Calculated properties

formula  space group  functional  effective mass of electrons [m₀]
Zn₃PbTeSeS₂  Pm, #6  PBEsol  0.32
Ga₆AsP₃Sb₂  P1, #1  PBEsol  0.05
Pb2CdSeSTe  Cm  r²SCAN  0.23
ordered Cs₀.₅Rb₀.₅SbS₀.₅Te₁.₅  P1, #1  r2SCAN+D3(BJ)-ATM  1.03
Zn7Se6Te  Imm2  r²SCAN  0.12
ordered KCuS₀.₅Se₀.₅  Amm2, #38  r2SCAN+D3(BJ)-ATM  0.37
BeRbSb  P-6m2, #187  HSE06  0.45
AgBa₂Sb  R3m, #160  AK13  0.80